Calculated properties

HSE06 hybrid DFT run on Sr2WMoO8 (space group I-4) finished: calculated bandgap energy = 5.6 eV